DFT results

Crystal	Case	Theory	Remark	Result
gaseous CH3CF3	name: 1,1,1-trifluoroethane	ωB97M-V//ωB97X-D3(BJ)	-	vertical IP 13.67 eV; adiabatic ionization energy 12.25 eV
the reaction HCO* → CO* + H* on Ir(211)	-	r2SCAN+rVV10//rev-vdW-DF2	not checked against measurements	reaction energy for separately adsorbed reactants and products -1.26 eV